Calculated properties

Crystal & Space group & System & Method & Remark & Result & experiment \\
\hline
SrAuAs & P63/mmc & -1.5% biaxial strain in the (10-10) plane & HSE06+D4 & - & computed VBM–CBM gap 0.0 eV & - \\
Co$_6$Cu & No. 164 & - & PET-OMat-S (machine-learned potential) & - & bulk modulus 165 GPa & - \\
GeTiCSn & No. 25 & -0.5% equibiaxial strain in (001) & DFT-PBE & - & longest C–neighbour distance in the first coordination sphere 2.166 angstrom; strain perpendicular to the (001) plane 0.451 % & - \\
Mg2SiGeO6 & Cm & - & vdW-DF-cx & doubtful & hole eff. mass (directional harmonic avg.) 2.401 m_e & - \\
LiBeBi & No. 129 & - & DFT-PBE & - & crystal density 6.483 g cm⁻³; average nearest-neighbour interatomic distance 2.716 angstrom; unit-cell edge length a 4.185 angstrom; length of lattice vector c 6.579 angstrom; average nearest-neighbor distance at the 4-coordinate Bi site 2.664 angstrom & - \\
InGa3Al2P2As4 & P1 & - & DFT-PBEsol & - & atomic volume 23 Å³/atom & - \\
ZrV2TaSi8 & C222 & - & WC & - & DOS within ~0.4 eV of E$_F$ 0.368 states/eV per atom & - \\
Fe$_3$Co$_4$Pt & No. 139 & - & DFT-r2SCAN & - & DOS within ~0.2 eV of E$_F$ 0.456 states/eV per atom; spin polarization near the Fermi level -51.32 %; maximum local spin moment 3.076 Bohr magnetons & - \\
Sn2HfRuO6 & C2/m & - & vdW-DF2 & - & E$_{form}$ -2.0 eV per atom & - \\
MgO & No. 123 & - & optB88-vdW & - & electron band mass 0.36 m_e & - \\
Zr2S3Se & P3m1 & - & rev-vdW-DF2 & - & crystal density 4.203 g cm⁻³; average nearest-neighbour interatomic distance 2.587 angstrom; unit-cell edge length a 3.688 angstrom; length of lattice vector c 12.00 angstrom; average nearest-neighbor distance at the 6-coordinate Zr site 2.599 angstrom & - \\
RuRh2CoAl4 & P4mm & -0.75% biaxial strain in the (001) plane & DFT-PBE & - & DOS within ~0.2 eV of E$_F$ 0.303 states/eV per atom; total energy per atom referenced to zero strain 1.477 meV/atom; mean in-plane normal stress in the tension-positive convention -2.718 GPa & - \\
cubic SrZrO$_3$ & - & - & DFT-PBEsol & - & G$_{VRH}$ 94.59 GPa; modulus of elasticity (Hill average) 238.2 GPa; elastic stiffness c11 343.9 GPa; elastic stiffness c12 75.26 GPa; elastic stiffness c44 74.58 GPa & SrZrO3 (perovskite, Pnma): Young's modulus = 170 GPa \\
Bi$_3$Sb$_3$SeS$_2$Te$_6$ & - & nanosheet, biaxial strain ε$_∥$ = -0.8% & DFT-PBEsol & doubtful & ionization potential 4.9 eV & - \\
In$_3$GaSe$_4$ & No. 156 & +1% equibiaxial strain in (10$\bar{1}$0) & HSE06@PBE & - & computed min. direct gap 0.885 eV & - \\
SnSi5 & P3m1 & +0.5% biaxial strain in the (0001) plane & GFN1-xTB (tight binding) & - & total energy per atom referenced to zero strain 0.522 meV/atom; mean in-plane normal stress in the tension-positive convention 0.734 GPa & - \\
B$_4$SbP$_3$ & No. 215 & (110) plane strained biaxially by +3%, remaining dimensions unchanged & GFN1-xTB (tight binding) & - & electron band mass 0.13 m_e & - \\
AsGa3N4 & P3m1 & - & DFT-PBEsol & - & min. optical phonon freq. at Γ (imag. as negative) -26.85 cm⁻¹ & - \\
PbZn$_2$Se$_3$ & No. 71 & - & MACE-MPA-0 (machine-learned potential) & - & E$_{form}$ -0.4 eV per atom & - \\
BaSrTi$_2$O$_6$ & No. 107 & - & DFT (LDA) & doubtful & electron band mass 0.53 m_e & - \\
ZnGeSi2O7 & C2 & - & MACE-MPA-0 (machine-learned potential) & - & atomic volume 11 Å³/atom & - \\
PbSe & - & nanosheet, biaxial strain ε$_∥$ = +2% & DFT (LDA) & - & electron affinity (EA) 3.7 eV & - \\
W$_2$S$_3$Se & - & nanosheet, uniaxially strained by +0.5% along a shortest lattice vector & PW91 & doubtful & ionization potential 5.5 eV & - \\
Ti2S3Se & - & sheet & DFT-PBE & - & electron affinity (EA) 5.9 eV & - \\
Al$_3$AsSb$_2$ & No. 44 & - & PET-MAD-S 1.6+D3(BJ) (machine-learned potential) & - & bulk modulus 57 GPa & - \\
Li2ClF & P4/mmm & +1.5% uniaxial strain along [100] & PET-OMAD-S (machine-learned potential) & - & atomic volume 13 Å³/atom & - \\
anhydrite (CaSO$_4$) & - & uniaxial strain ε = -0.8% along [100] & HSE06@PBE & - & computed VBM–CBM gap 8.2 eV & - \\
InGaN2 & P3m1 & on the lattice of InAlN2 & DFT (LDA) & - & elastic stiffness c33 362.6 GPa; elastic stiffness c44 56.84 GPa & - \\
Zn2HgS2Se & P3m1 & - & MACE-MPA-0 (machine-learned potential) & without LO-TO splitting & ω$_{max}$(Γ) 296 cm⁻¹ & - \\
VW3CN3 & P3m1 & - & PET-MAD-S 1.6 (machine-learned potential) & - & atomic volume 10 Å³/atom & - \\
Al4PAs3 & Amm2 & - & PBE0 & doubtful: it includes the strain energy of another functional's geometry & energy relative to the I$\bar{4}$2m ordering 2.748 meV/atom & - \\
HfVN$_2$ & No. 123 & - & PET-OMat-S (machine-learned potential) & not the ground state & G$_{VRH}$ 133.1 GPa; modulus of elasticity (Hill average) 336.8 GPa; elastic stiffness c11 409.8 GPa; elastic stiffness c12 198.4 GPa; elastic stiffness c13 98.55 GPa; elastic stiffness c33 541.5 GPa & - \\